First-principles data

r²SCAN+rVV10 predicts that Nb3Ge (100) on top of RhSi (100) has a separation work of 3.31 J/m², a minimum atom–atom distance between film and substrate of 2.45 Å and a ΔΦ (Nb3Ge relative to RhSi) of -0.89 eV. r²SCAN+rVV10 predicts that Au (111) on Pb-terminated PbTiO3 (100) (tetragonal perovskite structure) (remark: this method failed a lab check: a work of adhesion's change between two substrates) has an ideal work of separation (W_sep) of 0.68 J/m², a W_ad (capped at 2γ_metal) of 0.68 J/m² and a Young contact angle θ_Y of 116 deg.